Simulation summary

YSc$_2$In$_3$S$_6$ (yttrium scandium indium sulfide) (C2/m), on the lattice of YSc2In3Se6 by r²SCAN => mean nearest-neighbor separation 2.828 Å, avg. NN distance at the S site (6 neighbors) 3.025 Å
Ga$_2$Si (gallium silicide) (C2/m) by PBEsol (remark: doubtful) => mean nearest-neighbor separation 2.696 Å, unit-cell parameter c 7.625 Å, interaxial angle β in the conventional cell 106.3 deg
Al$_3$N$_2$As (P6$_3$mc), on the lattice of Ga3N2As by r²SCAN => mean nearest-neighbor separation 2.012 Å, mean distance between the Al site and its first-shell neighbors 2.017 Å
Ba$_2$BiNbO$_6$ (barium bismuth niobium oxide) (C2/m), +1.6% uniaxial strain along [001], other dimensions held by r²SCAN => mean nearest-neighbor separation 2.185 Å, shortest bond length from Ba to its first coordination sphere 2.735 Å, first-shell Ba bond distance (max.) 2.864 Å
CsKPtH2 (R3m), on the lattice of CsRbPtH2 by HSE06 => mean nearest-neighbor separation 2.194 Å, avg. NN distance at the K site (7 neighbors) 3.243 Å
Sc$_2$YN$_3$ (scandium yttrium nitride) (Cmcm), on the lattice of Sc2InN3 by r²SCAN => mean nearest-neighbor separation 2.211 Å, avg. NN distance at the Y site (6 neighbors) 2.307 Å
CdGa$_2$GeAs$_4$ (I-42m), on the lattice of CdGa2SnAs4 by r²SCAN => mean nearest-neighbor separation 2.518 Å, avg. NN distance at the Ge site (4 neighbors) 2.488 Å
rubidium hydrosulfide (R3m), on the lattice of CsHS by HSE06 => mean nearest-neighbor separation 1.972 Å, avg. NN distance at the Rb site (3 neighbors) 3.234 Å
Pb2FeWO6 (Fm-3m), on the lattice of Ba2FeWO6 by r²SCAN => mean nearest-neighbor separation 2.147 Å, avg. NN distance at the Pb site (12 neighbors) 2.862 Å
InGa5Te3Se3 (Cm), +2% uniaxial strain along [010], other dimensions held by r2SCAN+D3(BJ) => mean nearest-neighbor separation 2.515 Å, shortest bond length from In to its first coordination sphere 2.615 Å, first-shell In bond distance (max.) 2.829 Å
K$_2$BaMo$_2$O$_8$ (potassium barium molybdenum oxide) (R-3m), +2% uniaxial strain along [1-100], other dimensions held by r²SCAN => mean nearest-neighbor separation 1.985 Å, shortest bond length from K to its first coordination sphere 2.687 Å, first-shell K bond distance (max.) 3.187 Å
In3Ga3Al2As8 (R3m), on the lattice of In3Ga3Al2Sb8 by r²SCAN => mean nearest-neighbor separation 2.679 Å, avg. NN distance at the As site (4 neighbors) 2.731 Å
Ga$_4$PSb$_3$ (P3m1), on the lattice of In4PSb3 by r²SCAN => mean nearest-neighbor separation 2.707 Å, avg. NN distance at the Ga site (4 neighbors) 2.772 Å
Au-Cu-Al compound Au$_2$CuAl (Cmmm), on the lattice of Pd2CuAl by r²SCAN => mean nearest-neighbor separation 2.622 Å, avg. NN distance at the Au site (12 neighbors) 2.698 Å
GaAl$_3$P$_2$Sb$_2$ (R3m), +3.6% shear strain between [11-20] and [1-100] by r²SCAN => mean nearest-neighbor separation 2.459 Å, shortest bond length from P to its first coordination sphere 2.368 Å, first-shell P bond distance (max.) 2.507 Å
ScGa$_2$AlN$_4$ (scandium gallium aluminum nitride) (Amm2), +1.5% uniaxial strain along [100], other dimensions held by r²SCAN => mean nearest-neighbor separation 1.943 Å, shortest bond length from Sc to its first coordination sphere 2.038 Å, first-shell Sc bond distance (max.) 2.076 Å